Task: estimate the HSE06 + transition-state theory with a kT/h prefactor result for an O-vacancy center near the interface of a nitrided SiO2 gate dielectric on polar-oriented 4H-SiC (5.6 Å into the amorphous SiO2 from interface 1, the Si face, (0001), of 4H-SiC against nitrided SiO2, total charge +1, reaction: Si-H-Si → Si-Si + H on a nearby anion) (remark: one path at one site in one model; not checked against measurements).
Answer: log10 of the ZPE-corrected forward rate constant in s⁻¹ at 125 °C -18.5, log10 of the ZPE-corrected forward rate constant in s⁻¹ at 400 °C -5.5, base-10 logarithm of the reverse rate constant (s⁻¹) including zero-point energy at 125 °C -11.9 and base-10 logarithm of the reverse rate constant (s⁻¹) including zero-point energy at 400 °C -1.5

Q: What does HSE06 on r2SCAN geometries give for an O atom (bonded to 1 In and 2 Ga; 3.09 Å from the defect) at an O vacancy (charge +2; the missing O was bonded to 2 In, 1 Ga and 1 Zn; nearest metals Ga at 2.1 Å, In at 2.3 Å, Zn at 2.6 Å, In at 3.1 Å and Zn at 3.3 Å) in amorphous phase of In-Ga-Zn-O with 1:2:1 cation stoichiometry (remark: such values missed their lab check; a learned potential made the glass)?
A: The NQCC C_Q for ¹⁷O is 4.68 MHz.